[LDA] ZrNbTe4 (C2/m), sheet, 2 layers: work function = 4.95 eV
[LAK] Mg₄Ag₃ (R3̄), neutral Ag vacancy, supercell of 28 atoms, under silver-rich conditions (remark: doubtful: it includes the strain energy of another functional's geometry): formation energy = 0.60 eV
[TM] MnPdAl₂ (P4/mmm): net magnetic moment = 0.52 μB/atom
[LDA] Zr₂B(112̄0) slab (R3m), thickness t = 9.5 Å (remark: doubtful: the cells may differ in a second way, such as a distortion that only some of them made, so their differences needn't come from the stated change): work function = 3.56 eV
[WC] BaAu₂GaGe (Cmme), substitutional Cu on the Ga site, 1/6 substitution (remark: doubtful: it includes the strain energy of another functional's geometry): substitution energy = 0.98 eV
[PBEsol] Ba₄GeP (P4/mmm), neutral P vacancy, 24 atoms/cell (remark: doubtful: the average over energy may be far from the value at the Fermi level itself, and can even change the other way): density of states within about 0.4 eV of the Fermi level = 0.756 states/eV per atom
[r2SCAN+D3(BJ)-ATM] MgCd₅Se₂Te₄ (P3m1), neutral Se vacancy (site 2 of 2), 36-atom cell, μ_i = μ_i(pure element): formation energy = 3.18 eV
[PBEsol] YSO (Cmce), (110) surface, 10.2 Å film: ionization energy = 4.08 eV
[HISS] Mg₃Ga, (111) surface slab, ca. 12 Å thick, outermost gallium exchanged for indium: calculated band gap = 0.00 eV
[HSE06] Pb₂SnS₂Te(112̄0) slab (P3̄m1), thickness t = 8.5 Å: calculated smallest direct gap = 1.800 eV
[rev-vdW-DF2] CdHg2Zn3S6 (P3m1), neutral S vacancy (next to 1 Hg and 3 Zn), 48-atom cell, from the pure elements (remark: doubtful: it includes the strain energy of another functional's geometry): formation energy = 1.86 eV
[PBEsol] Sr₂Zn₇Al (C222): lattice constant a = 6.039 Å, lattice constant b = 6.057 Å, lattice constant c = 10.72 Å
[PBEsol] Sc₄Mn₄PbSi₃ (I4mm): density of states within about 0.4 eV of the Fermi level = 0.778 states/eV per atom, spin polarisation near the Fermi level = -14.50 %, shear modulus (Hill average) = 57.45 GPa, Young's modulus (Hill average) = 147.6 GPa, highest zone-centre vibration of the computed cell = 362.2 cm⁻¹, largest spin moment on one atom = 2.095 μB
[PBEsol] Ba₂Bi₂O₂Te₃(0 1 0) slab (C2/m), thickness t = 8.7 Å: surface energy = 0.49 J/m2
[PET-MAD-S 1.6 (machine-learned potential)] TiPd₁₂Sn₃ (P4/mmm), substitutional Sb on the Sn site (site 2 of 2), 1/6 substitution: substitution energy = 0.39 eV
[optB88-vdW] ScZnIn₂, (001) surface slab, ~7 Å slab cut parallel to {0001} of the hexagonal parent structure, with Mg occupying the outermost In sites: calculated band gap = 0.00 eV